Calculated properties

Ba2SrCaC4O12 (space group Pm)
functional: DFT (PBEsol)
computed VBM–CBM gap: 4.7 eV